Simulation summary

Within LAK on r2SCAN geometries, an O vacancy (charge +1; the missing O was bonded to 3 Ga; nearest metals Ga at 1.7 Å, Ga at 1.8 Å, Ga at 2.3 Å, Ga at 2.7 Å and Ga at 3.4 Å) in amorphous In-Ga oxide (In:Ga = 1:5) (remark: not checked against measurements; a learned potential made the glass; the structure isn't a minimum in HSE06; this form is never the stable one in HSE06) is found to have a standard deviation of the full EPR spectrum due to In, Ga and H hyperfine splittings of 63.3 mT, a residual In, Ga and H hyperfine-induced ESR width without the dominant nucleus (SD of the full spectrum about its centre) of 28.9 mT and a spin participation ratio (as a fraction of a cell of about 180 atoms) of 0.046.

Within PBEsol ΔSCF on r2SCAN geometries, V(O) in rutile SnO2 in P42/mnm (charge +2, atom: Sn with 5 O at 1.97 to 2.05 Å, 2.3 Å from the defect) (remark: such values missed their lab check, which had only other elements) is found to have a Sn 3d core-level shift (CLS) referenced to the ideal bulk crystal of 1.10 eV.

the reaction SiF4* → SiF3* + F* on Si-terminated C49-TiSi2(021) (axes a < c < b) was studied in RPBE//rev-vdW-DF2 (remark: not checked against measurements), where its reaction energy E_rxn, non-interacting separate adsorbates equals -0.07 eV.

An O atom (bonded to 4 In at 2.13 to 2.43 Å) in amorphous oxide of In and Zn in the atomic ratio 1:1 (quenched sample no. 4, free of defects) was studied in r2SCAN with semicore states (remark: such values missed their lab check; a learned potential made the glass), where its ¹⁷O quadrupolar coupling constant C_Q equals -2.58 MHz.

Within ωB97X-D3(BJ), gaseous SbO(OH) (name: hydroxooxoantimony) is found to have a shortest centre–ligand Sb–O bond distance of 1.791 Å, a longest Sb(center)–O(ligand) distance of 1.943 Å and an O–Sb–O interatomic angle of 102 deg.

A surface N atom (bonded to 5 Ti, and to Si of the adsorbate; level with the adsorbate-free surface's top heavy atom) beside intact adsorbed SiF4 on clean TiN(100) (at a coverage of 0.86/nm²) was studied in r2SCAN ΔSCF on r2SCAN+rVV10 geometries (remark: its lab check passed, but had no case like this), where its N 1s binding energy (referenced to the Fermi level, calibrated to one measured line) equals 397.55 eV, its N 1s BE shift from the substrate signal equals 0.33 eV, its N 1s XPS shift due to initial-state effects, measured from the substrate's own peak equals -0.18 eV and its final-state (screening) contribution to the N 1s binding energy shift from the substrate line equals 0.51 eV.

Within LAK on r2SCAN geometries, an O atom (bonded to 3 In and 1 Zn; 2.70 Å from the defect) at an O vacancy holding two H (charge +2; as one H on metal and a hydroxyl; the missing O was bonded to 2 In, 1 Ga and 1 Zn; nearest metals In at 1.6 Å, Ga at 2.4 Å, In at 2.5 Å, Zn at 2.8 Å and In at 3.7 Å) in amorphous 4:1:1 indium-gallium-zinc oxide (remark: such values missed their lab check; a learned potential made the glass) is found to have a ¹⁷O quadrupolar coupling constant C_Q of 3.37 MHz.

regular Hf-O bond near the a-HfO2/a-InGa3Zn2O8 interface (1.6 Å into the amorphous HfO2 from interface 2, total charge 0, reaction: Hf-O + HF → Hf-F + H-O) was studied in r2SCAN (remark: one path at one site in one model; a doubtful saddle; no saddle lies above both ends; more than one step, with one saddle converged; not checked against measurements), where its energy of the transition state with respect to the neutral site plus free HF equals 0.60 eV.